How well do first-principles methods describe PrOs4P12 (Im-3)?

Lattice constant a: calculated: PBEsol 8.053 Å | experiment: 8.071 Å (filled skutterudite); 8.081 Å (skutterudite)
Band gap: calculated: PBEsol 0.00 eV | experiment: 0 eV (filled skutterudite, a metal, no gap)